Task: estimate the DD-PBE0 on HSE06 geometries result for La on Hf's site next to La on Hf's site in HfO2 (Pca21) (charge -1, spin 1/2, about C1 symmetry, nucleus: Hf with 7 O at 2.03 to 2.23 Å, 2.23 Å from the atom with the most spin) (remark: this charge is never the stable one; the defect's images may have set the spin's place; the electron may be partly the host's own; the isotropic part lacks core polarization).
Answer: ¹⁷⁷Hf isotropic hyperfine parameter a_iso -8.18 MHz and axial part (A∥ − A_iso)/2 of the ¹⁷⁷Hf hyperfine tensor 0.29 MHz

Task: estimate the PBEsol on HSE06 geometries result for La_{Hf}–W_{Hf} in ordered Hf₀.₅Zr₀.₅O₂ (Pc) (polar orthorhombic phase, Hf and Zr in alternate (001) planes, charge -1, spin 1, about C1 symmetry, nucleus: Hf with 7 O at 2.04 to 2.24 Å, 3.48 Å from the atom with the most spin) (remark: hardly checked against measurements for such a metal; the isotropic part lacks core polarization).
Answer: ¹⁷⁷Hf isotropic hyperfine parameter a_iso 8.17 MHz and axial part (A∥ − A_iso)/2 of the ¹⁷⁷Hf hyperfine tensor 0.42 MHz

Task: estimate the r²SCAN on HSE06 geometries result for P_{Si}–P_{Si} in zircon-type hafnium orthosilicate (charge -1, spin 1/2, about C1 symmetry, nucleus: Hf with 8 O at 2.11 to 2.34 Å, 3.78 Å from the atom with the most spin) (remark: this charge is never the stable one; the isotropic part lacks core polarization).
Answer: ¹⁷⁷Hf isotropic hyperfine parameter a_iso 10.9 MHz and axial part (A∥ − A_iso)/2 of the ¹⁷⁷Hf hyperfine tensor 1.05 MHz

Q: What does PBEsol on HSE06 geometries give for a Hf_{Ga} center in zinc-blende gallium(III) phosphide (F4̄3m) (charge 0, spin 1/2, about D2 symmetry, nucleus: Hf with 4 P at 2.49 Å, part of the defect and with the most spin) (remark: hardly checked against measurements for such a metal; the orbital term is left out, and may be large; the isotropic part lacks core polarization)?
A: The ¹⁷⁷Hf isotropic hyperfine parameter a_iso is 6.47 MHz and the axial part (A∥ − A_iso)/2 of the ¹⁷⁷Hf hyperfine tensor is 7.88 MHz.

Task: estimate the hybrid DFT (HSE06) result for Hf_{Ga}–Zn_{Ga} in beta-gallia (charge +1, spin 1/2, on the Ga site with 4 O at a mean 1.84 Å and the Ga site with 6 O at a mean 2.00 Å, about C1 symmetry, nucleus: Hf with 6 O at 1.97 to 2.18 Å, part of the defect, 4.7 Å from the atom with the most spin) (remark: the isotropic part lacks core polarization).
Answer: ¹⁷⁷Hf isotropic hyperfine parameter a_iso 0.02 MHz and axial part (A∥ − A_iso)/2 of the ¹⁷⁷Hf hyperfine tensor 0.08 MHz